formula; symmetry; method; N(E_F) [per eV per atom]
monoclinic Li₃Cr₂PaTe₆; No. 12; r²SCAN+rVV10; 0.29
orthorhombic Pd₅Pt₆In; No. 71; r²SCAN; 1.34
orthorhombic Ni₅Pt₆Zn; No. 71; r²SCAN; 0.80
rhombohedral Bi₂CdRhO₆; No. 146; r²SCAN; 0.17
tetragonal VFePt₆; No. 123; r²SCAN; 0.71
monoclinic Ag₂Pt₃Se₈; No. 12; r²SCAN; 0.44
hexagonal Zr₂AsN; No. 194; r²SCAN; 0.17
monoclinic La₂Ru₂Ga₂C; No. 12; r²SCAN; 0.44